crystal; symmetry; case; functional; remark; result
gaseous Ti(OH)4⁻; -; doublet, anion of: tetrahydroxotitanium; ωB97X-D3(BJ); -; "minimum Ti–O distance between central atom and ligand 1.921 angstrom; max. central atom-ligand distance d(Ti-O) 1.940 angstrom; smallest O–Ti–O valence angle 101 °; widest angle at titanium between two Ti–O bonds 116 °"
a-InZnO (In:Zn = 1:5); -; "O atom (bonded to 4 Zn; 2.97 Å from the defect) at an O vacancy holding one H (charge +1; as H on metal; the missing O was bonded to 4 Zn; nearest metals Zn at 1.8 Å, Zn at 1.8 Å, Zn at 2.4 Å, Zn at 2.9 Å and Zn at 3.1 Å)"; HSE06 on r²SCAN geometries; "such values missed their lab check; a learned potential made the glass; the sign means little, as η is near 1"; ¹⁷O quadrupole coupling constant (C_Q) -1.85 MHz
clean TiN (100) facet; -; "reaction Mo(NMe2)4 → C8H23MoN4* + H* (by C-H scission, on the surface's metal atoms; Mo(NMe2)4 = tetrakis(dimethylamido)molybdenum) at a full inhibitor layer of bis(dimethylamino)dimethylsilane (bound by SiMe2(NMe2)2 → SiC4H12N* + C2H6N*; 1.1 per nm²), less one molecule per cell,, 1.78 nm² surface unit cell"; r²SCAN+rVV10; not checked against measurements; "TS energy relative to separated reactants -0.82 eV; E_a from the adsorbed state 2.39 eV; transition-state energy difference between the inhibited and uninhibited surfaces (inhibited − uninhibited, each at its best site) 2.14 eV; energy of the adsorbed products relative to the separated reactants -2.79 eV"
H-covered Ge(001)-2×1, with its top layer of Si; -; "gain peak (mostly the Si-H stretch of SiH bonded to two Ge) in the infrared difference spectrum (after less before, reacting groups only, field normal to the surface, 20 cm-1 line width) of the step H* + H* → H2(g) (with both atoms from the first of two neighbouring top atoms that aren't dimerised (SiH-H and SiH-H); each site atom also has an outer H), 2.6 nm² supercell"; r²SCAN+rVV10; the product may have lower forms; harmonic normal-mode frequency 2168 cm-1
hydroxylated α-cristobalite SiO2(101) (single silanols, 4.9 OH/nm²); -; band of the bend of OH bonded to Hf and Si (one mode per cell) at the reacting site after the step O-H* + HfCl4 → O-HfCl3* + HCl, 1.6 nm² supercell; DFT (PBEsol); "not checked against measurements; the product may have lower forms; rough, from few k-points"; IR intensity per cell summed over both in-plane directions 120 km/mol
benzotriazole adsorbed on fluorinated monoclinic HfO2(-111), with 18.3 F per nm²; -; coverage 0.76 per nm², intact; r²SCAN+rVV10; "the surface is metastable, as it has a lower form; a bond of the surface opens"; "surface distortion energy 1.57 eV; adsorbate deformation energy 0.09 eV; ΔE_int of the deformed adsorbate and slab -3.38 eV; change in nonlocal dispersion energy on adsorption -0.55 eV"
displacement of 2 H2O from aqueous [In(H2O)6]³⁺ by one C3H5NO2S²⁻ ion to form [In(C3H5NO2S)(H2O)4]⁺; -; ligand, in any protonation state: L-cysteinate; LC-ωPBE-D3(BJ)/SMD//B3LYP-D4 with no outer waters; "the same calculation in ωB97M-V/SMD missed its lab check; the method's mean absolute error on like measurements is 8.8 log units"; log10 of the stability constant at 25 °C 40.3
clean Mo(110); -; "Si atom (bonded to 2 H and N, and to 2 Mo of the surface; one of 2 alike) of intact adsorbed trisilylamine, adsorption density 0.89 nm⁻²"; RPBE ΔSCF on r²SCAN+rVV10 geometries; "its lab check passed, but had no case like this; partly dissociated, with a bond stretched by over 18%; at best metastable, as a reacted form is lower"; binding energy E_b of the silicon 2p3/2 level with respect to the Fermi energy after calibration to one experimental line 100.53 eV
2H-WSe2; -; chromium incorporated on the tungsten sublattice; r²SCAN+rVV10 with HSE06 band edges; this method missed its lab check; lowest stable net charge -1 e
amorphous phase of InGaZnO4 (3 K/ps quench); -; "O atom (bonded to 1 In, 2 Ga and 1 Zn; 3.79 Å from the defect) at an O vacancy holding one H (charge +1; as H on metal; the missing O was bonded to 3 Ga; nearest metals Ga at 1.6 Å, Ga at 2.1 Å, Ga at 2.7 Å, Ga at 2.8 Å and In at 3.3 Å)"; HSE06 on r²SCAN geometries; "such values missed their lab check; a learned potential made the glass; includes a lasting rearrangement of the glass"; ¹⁷O quadrupole coupling constant (C_Q) -2.88 MHz
reaction Rh(hfac)(CO)2* + O* → Rh(CO)2* + CF3C(O)2CHC(CF3)O* on Rh(111); -; hfac: hexafluoroacetylacetonate; rev-vdW-DF2; "this method missed its lab check; the saddle is only one stage's, and another may be higher; DFT didn't follow the whole path"; activation energy relative to the separately adsorbed reactants 1.30 eV
Cl-doped amorphous Ga-Zn-O (one Cl_O, Ga:Zn = 1:5); -; charge -1, as a chloride ion, with two electrons trapped near it, with Cl bonded to Zn at 2.31 Å, Zn at 2.33 Å; DFT (r2SCAN); "a learned potential made the glass; the ion has left its site, so it's more like an interstitial near a neutral vacancy"; "highest harmonic frequency from a partial Hessian of the defect atoms only 258 cm-1; Bader partial charge on that chlorine -0.66 e"
SiH2(NEt2)2 adsorbed on bare MgO(100); -; molecular adsorbate, areal density 0.57 nm⁻²; rev-vdW-DF2//r²SCAN+rVV10; not checked against measurements; adsorption energy (negative if bound) -1.45 eV
the Si adatom on Ni-terminated δ-Ni2Si(100); -; ideal cut, lowest-energy termination; DFT (PBEsol); not checked against measurements; E_f,eff (300 °C, stoichiometric bulk reference) 0.56 eV
sigma-5 (210)[001] symmetric tilt grain boundary in fcc Al with Cu impurity; -; segregation site: most open Al, boundary area per solute atom = 0.89 nm²; DFT (r2SCAN); this method missed its lab check; solute binding energy relative to a substitutional site in bulk Al, negative if bound 0.40 eV
Si(111), with one H on each top Si atom; -; etch step (*Si)3Si• + HCl(g) → (*Si)3SiCl + H(g) (the dangling bond taking Cl from HCl), 1.15 nm² cell; HSE06-D3(BJ)//r²SCAN+rVV10 with a CCSD(T) cluster correction; "this method missed its lab check on barriers; semilocal DFT tends to lower or remove radicals' barriers"; "energy barrier from the adsorbed reactants to the transition state 0.96 eV; barrier height relative to the separated reactants 0.84 eV; transition-state energy relative to the adsorbed products 0.54 eV"
β-Si3N4; -; magnesium–hydrogen complex (Mg_Si–H_i), charge 0, Cs symmetry, local vibrational mode: the highest of 3 found about its light atoms, mainly a stretch of N-H; DFT (r2SCAN); -; "mode kinetic energy fraction on the defect H 0.94; normalized kinetic energy distribution (KED) weight in the mode for a neighboring N atom 1.03 Å away from the defect's H 0.06; polar angle θ of the displacement relative to c (defect H) 90 °"
In-Ga-Zn oxide (amorphous, 1:3:2 metal atomic ratio); -; "Zn atom (bonded to 4 O; to 5 O without the defect; 2.65 Å from the defect) at interstitial H (charge +1; as a hydroxyl; nearest metals Zn at 2.4 Å, Zn at 2.5 Å, Ga at 2.6 Å, Zn at 2.7 Å and In at 2.7 Å)"; HSE06 on r²SCAN geometries; "such values missed their lab check; a learned potential made the glass; the sign means little, as η is near 1"; nuclear quadrupole coupling constant C_Q of ⁶⁷Zn 22.3 MHz
In-Ga-Zn oxide (amorphous, 3:1:2 metal atomic ratio); -; O atom (bonded to 2 In and 2 Zn at 1.86 to 2.35 Å), quenched structure 3, no defects; DFT (r2SCAN); "such values missed their lab check; a learned potential made the glass"; "¹⁷O quadrupole coupling constant (C_Q) -3.16 MHz; asymmetry η_Q of the quadrupole coupling tensor 0.65"
gaseous ZnFI; -; name: fluoroiodozinc; binary-encounter-Bethe (BEB) theory on Hartree-Fock orbitals with an ωB97M-V threshold; not checked against measurements; "maximum total electron-impact ionization cross section 8.31 Å²; position of the maximum in the electron ionisation cross-section 70 eV"
CH2CNC* + O* → CHCNC* + OH* step on the (10-15) surface of Ru; -; -; optB88-vdW//rev-vdW-DF2; the same calculation in rev-vdW-DF2 missed its lab check; activation energy relative to the separately adsorbed reactants 2.10 eV
SiC; P63mc; Te_Si at the (4,1) SF on (0001), 4H, Zhdanov sequence towards the Si face, q = 0; r²SCAN (VASP); not checked against measurements; "segregation energy E_seg from a hexagonal site in the bulk to the site nearest the stacking-fault plane (negative values indicate attraction) -0.267 eV; ΔE_seg = E(lowest-energy site near fault) − E(bulk hexagonal site) -0.305 eV"
splitting of adsorbed MoOCl2 into adsorbed MoOCl and one chlorine adatom on the silicon-terminated (10-11) plane of hexagonal MoSi2; -; -; r²SCAN+rVV10//rev-vdW-DF2; this method puts whole depositions too far uphill; ΔE_rxn (species adsorbed separately) -0.12 eV
gaseous SiEt(NMe2)3; -; name: tris(dimethylamino)(ethyl)silane; PBE0-D3(BJ)//ωB97X-D3(BJ); not checked against measurements; "IP_vert 7.23 eV; adiabatic ionization potential 6.92 eV"